MACE-MPA-0 (machine-learned potential) run on tetragonal scheelite NbLuO4 finished: lowest optical phonon at the zone centre (negative if imaginary) = 101.7 cm⁻¹
r2SCAN meta-GGA run on AlInNi2Pt2Ti2 (space group P-4m2), 6 GPa finished: lowest optical phonon at the zone centre (negative if imaginary) = 74.01 cm⁻¹